Computed values

According to TPSS, W3S2 in I4/mmm has a density of states within about 0.4 eV of the Fermi energy of 0.731 states/eV per atom.
At the HISS level, Ta3WMo2 in P4/mmm shows a density of states within about 0.2 eV of the Fermi energy of 0.654 states/eV per atom.
According to PBEsol, ordered Cd0.5Hg0.5S (100) in P-4m2 (10.4 Å thick film) has an electron affinity of 4.76 eV.
At the PBEsol level, CuVO3 in Im-3 shows a ΔHf of -1.73 eV per atom.
At the r2SCAN level, ordered Cs0.75K0.25AcCl4 in R-3m shows a ΔHf of -2.61 eV per atom.
According to AM05, a neutral La antisite on the Ca site in CaLaPTe in R3m (28-atom simulation cell, with respect to the elemental phases) (remark: doubtful: it includes the strain energy of another functional's geometry) has an energy of formation of -0.53 eV.
At the GAM level, Au8In (100) in C2/m (17.2 Å thick film) shows an electron work function of 4.64 eV.
According to PBEsol, KMgCuSe2 in P2/c has a mean atomic volume of 25.5 Å^3/atom.
At the HSE06 level, a sheet of HfMo2O8 shows a calculated widest band gap in the vicinity of the Fermi level of 4.721 eV and a calculated energy gap between occupied and unoccupied states of 4.721 eV.
At the SG4 level, SrAu2ZnSn (100) in I-4m2 (4.4 Å thick film) shows an electron work function of 3.53 eV.
According to HSE06, B5P2AsSb2 (100) in C2 (7.7 Å thick film) has an electron affinity of 4.34 eV.
At the PBEsol level, In7AsSb6 in R3m shows a density of states within about 0.4 eV of the Fermi energy of 0.069 states/eV per atom.
At the r2SCAN level, GeCSi6 in Cmm2 shows a mean atomic volume of 18.8 Å^3/atom.
At the HSE06 level, a neutral Li interstitial defect in cadmium pyrophosphate in P-1 (44-atom simulation cell, with respect to the elemental phases) (remark: doubtful: it includes the strain energy of another functional's geometry) shows an energy of formation of 0.09 eV.
According to r2SCAN+D3(BJ)-ATM, Sn3P4 (11-20) in R-3m (4.1 Å thick film) (remark: doubtful) has a density of states within about 0.2 eV of the Fermi energy of 0.353 states/eV per atom.
According to r2SCAN+SOC, a neutral Y vacancy (next to 3 P and 3 Te) in Y8ZnP3Te4 in R-3m (32-atom simulation cell, with respect to the elemental phases) (remark: doubtful: it includes the strain energy of another functional's geometry) has an energy of formation of 3.35 eV.
At the BLYP level, the (110) surface of NiVO4 in C2/c (9.0 Å film) shows a magnetization M of 0.33 μB per atom.
Experiment gives undoped BN (zincblende, F-43m) a band gap of 6.4 eV (300 K, indirect). According to HSE06, a Ga-for-B substitution in cubic boron nitride (on 1 of 27 sublattice sites) has a calculated widest band gap in the vicinity of the Fermi level of 5.636 eV and a calculated energy gap between occupied and unoccupied states of 5.636 eV.
At the r2SCAN level, BaSbAs (010) in P21/m (8.5 Å thick film) shows an electron work function of 3.37 eV.
According to r2SCAN, ordered Ba0.75Sr0.25InP in I4mm has a calculated electronic band gap of 0.00 eV.
According to r2SCAN, a neutral Ru vacancy in TaRuCo2 in I4/mmm (periodic cell with 32 atoms) has a mean radial displacement of the defect's first coordination shell (positive outward) of -0.017 Å and a maximum host-atom displacement of 0.104 Å.
In the lab, undoped Al2O3 (α, R-3c) shows a band gap of 8.8 eV (direct). According to PBEsol+D3(BJ), a Pb-for-Al substitution in Rh2O3(II)-type alumina (on 1 of 16 sublattice sites) has a calculated widest band gap in the vicinity of the Fermi level of 2.554 eV and a calculated energy gap between occupied and unoccupied states of 0.000 eV.
According to vdW-DF-cx, Mn substituting for Cd (site 3 of 5) in Cd5Hg2S6Se in Imm2 (1 in 10) has a total spin moment per cell of 5 μ_B and a maximum local spin moment of 4.370 μ_B.
According to HSE06, Zn substituting for Al in Zr2AgAl in P4/mmm (1 in 8) has a density of states within about 0.4 eV of the Fermi energy of 0.639 states/eV per atom.
According to HSE06, a P-for-O substitution in tetragonal palladium oxide (on 1 of 16 sublattice sites) has a substitution energy E_sub of 1.56 eV.
At the r2SCAN level, Cd2AgInS4 in Cm shows a Voigt–Reuss–Hill shear modulus of 15.65 GPa, an E_Hill of 43.03 GPa, a Poisson's ratio from the Hill-averaged bulk and shear moduli of 0.375, a longitudinal sound velocity vl (polycrystalline) of 4.053 km s⁻¹, a transverse elastic wave velocity in the polycrystal of 1.811 km s⁻¹ and a Debye temperature from elastic wave velocities of 207.9 K.
According to PBEsol, a S-for-N substitution (site 1 of 4) in GeSiN2O in Pc (on 1 of 16 sublattice sites) has a calculated widest band gap in the vicinity of the Fermi level of 1.985 eV and a calculated energy gap between occupied and unoccupied states of 0.000 eV.
According to HSE06, a Mg-for-Ag substitution in Au5Ag in Cmmm (on 1 of 6 sublattice sites) (remark: doubtful) has a substitution energy E_sub of -1.41 eV.
At the HSE06 level, ordered Sn0.5Ge0.5O2 (001) in Pmmm (9.8 Å thick film) shows an ionization potential of 7.83 eV.
At the r2SCAN level, YCuIn in P-62m shows a unit cell dimension a of 7.427 Å, a lattice constant c of 3.944 Å, a crystal density of 7.067 g cm⁻³, a mean nearest-neighbour distance of 2.834 Å and a smallest interatomic separation of 2.725 Å.
At the r2SCAN level, a neutral Sc vacancy (12-fold site) in Sc5NCl8 in C2/m (28-atom simulation cell, with respect to the elemental phases) shows an energy of formation of 1.64 eV.
According to rMS-RPBEl, a Hf-for-Nb substitution in Ca2LaNbO6 in R3 (on 1 of 4 sublattice sites) has a total spin moment per cell of 0.999 μ_B and a maximum local spin moment of 0.152 μ_B.